Computed values

Cr<sub>5</sub>MoV [P2<sub>1</sub>/m] | DFT-PBEsol | mean interatomic distance between molybdenum and its 8 nearest neighbouring atoms: 2.517 Å | mean interatomic distance between chromium and its 8 nearest neighbouring atoms: 2.493 Å
CrFe<sub>6</sub>Mn<sub>3</sub>Mo<sub>2</sub> [Immm] | DFT-PBEsol | mean interatomic distance between molybdenum and its 8 nearest neighbouring atoms: 2.491 Å